r²SCAN predicts that AlBiNa4O6 (C2, no. 5) has an enthalpy of formation of -1.9 eV per atom.

r2SCAN+rVV10 predicts that F3LiPb (P6_3, no. 173) has a volume of 12 A^3/atom.